Calculated properties

With hybrid DFT (HSE06), we obtain for the neutral magnesium vacancy in IrMg₂Si₂ in P4/mbm (40-atom supercell, referenced to the pure elements) (remark: doubtful: it includes the strain energy of another functional's geometry) a formation enthalpy of 1.83 eV.

Calculations on the neutral nitrogen vacancy (site 1 of 3) in W₅VN₆ in P6̄m2 (48-atom supercell, referenced to the pure elements) with DFT-PBEsol (remark: doubtful) yield a formation enthalpy of 0.05 eV.

Calculations on a neutral tin-on-palladium antisite defect (site 2 of 3) in Sn₃Pd₄Sr₂As in P4̄m2 (30-atom supercell, referenced to the pure elements) with DFT-PBEsol yield a formation enthalpy of 0.71 eV.

Calculations on a neutral gallium-on-palladium antisite defect in GaPdRhMg in F4̄3m (32-atom supercell, referenced to the pure elements) with hybrid DFT (HSE06) (remark: doubtful: it includes the strain energy of another functional's geometry) yield a formation enthalpy of 2.52 eV.